Formula; Space group; System; Method; Direction-averaged surface stress (tensile positive) [N/m]
ordered In0.5Al0.5Bi; #122; (101) surface, a half layer of Bi termination above In; r2SCAN+rVV10; 1.0
thiospinel FeRh2S4; -; (111) surface, a half layer of Rh termination above S; r²SCAN; -0.7
Ti2Rh6B; Fm-3m; (110) surface, ending in 2 Rh over Ti2Rh2B; r²SCAN; 0.7
Nb3Al2C (niobium aluminum carbide); #213; (110) surface, 2 Nb termination above 2 Al; r²SCAN; 1.2
ZnMnCrS4 (zinc manganese chromium sulfide); #74; (101) surface, a half layer of Mn termination above Zn; r²SCAN; -0.2
TiIrGe; Pnma; (001) surface, ending in Ti over Ge; r²SCAN; 4.8
Bi2WO6 (bismuth tungsten oxide); #41; (100) surface, a half layer of O termination above O, Bi, W, Bi, O and 4 O; r²SCAN; 0.3
Ti3C2N; #71; (001) surface, a half layer of TiN termination above TiC; r²SCAN; 0.7
intermetallic LaPdAl2; #63; (001) surface, Al termination above LaPd; r²SCAN; 1.4
Zr6Pb2O (zirconium lead oxide); #128; (100) surface, Zr termination above a half layer of Zr and Zr2Pb2O; r²SCAN; 1.4
LaNb2N3 (lanthanum niobium nitride); #71; (010) surface, LaNb2N3 termination above LaNb2N3; r²SCAN; 2.1
Sc5Sb4Te; #71; (001) surface, a half layer of ScTe termination above Sb; r2SCAN+rVV10; 0.8
Sr3Ag4In4; Immm; (001) surface, ending in Ag over 2 In; r²SCAN; 0.0
NbSi (niobium silicide); #63; (111) surface, Si termination above Nb; r²SCAN; 2.3
D022 VPt3; #139; (001) surface, a half layer of Pt termination above VPt; r²SCAN; 3.0
CsCl-type MnZn; -; (111) surface, a half layer of Mn termination above Zn; r²SCAN; 1.1